Within PET-OMat-S (machine-learned potential), V_Cu^{×} in L12 PtCu3 (32-atom simulation cell, Cu-rich chemical potentials) is found to have an E_f of 1.3 eV.